PBEsol run on α-cristobalite SiO2(101) with 4.9 single silanols per nm², band of the symmetric C-H stretch of CH3 bonded to N (6 modes per cell) at the reacting site after the step Ge-O-H* + Hf(NMe2)4 → Ge-O-Hf(NMe2)3* + HNMe2 (earlier: GeCl4 binds at O-H and loses Cl as HCl, then H2O replaces the grafted group's Cl with OH, releasing HCl (three times)), 1.6 nm² cell (remark: the product may have lower forms) finished: average length of the stretching bonds = 1.111 Å
r2SCAN+rVV10 run on Mo(110) (clean), band of the Mo-O stretch of O bonded to C and three Mo (mixed with the skeletal bend at Mo bonded to 10 Mo and O; the lower in wavenumber of 2 such; one mode per cell) at the reacting site before the step OMe* → H2C=O* + H* (earlier: OMe is adsorbed alone), computational cell 1.1 nm² in area finished: average length of the stretching bonds = 2.209 Å, longitudinal interatomic force constant (Cartesian IFC) of the bond = 4.3 eV/Å², contribution of the assigned motion to the band = 48 %
rev-vdW-DF2 run on a-InGaZnO4 with 6.9 surface OH sites per nm², band of the antisymmetric Zn-O stretch of O bonded to Hf and two Zn (one mode per cell) at the reacting site after the step O-H* + O-HfCl3* → (O)2HfCl2* + HCl (earlier: HfCl4 binds at O-H and loses Cl as HCl), computational cell 1.2 nm² in area (remark: one small patch, and a learned potential made the glass; the product may have lower forms) finished: average length of the stretching bonds = 1.968 Å
PBEsol run on β-Si3N4(0001) surface terminated with 6.0 NH2 and 6.0 NH per nm², band of the symmetric N-H stretch of NH2 bonded to Si (one mode per cell) at the reacting site before the step N-HfCl3* + N2H4 → N-HfCl2(NHNH2)* + HCl (earlier: HfCl4 binds at N-H and loses Cl as HCl), computational cell 1.5 nm² in area finished: average length of the stretching bonds = 1.019 Å
PBEsol run on Si(110) surface with all other sites capped by H, band of the Si-H stretch of SiH bonded to Ge and two Si (one mode per cell) beside the reacting site before the step SiHCl3(g) → SiHCl2* + Cl* (at two bonded surface atoms (bare Ge and bare Ge)), computational cell 1.3 nm² in area finished: average length of the stretching bonds = 1.513 Å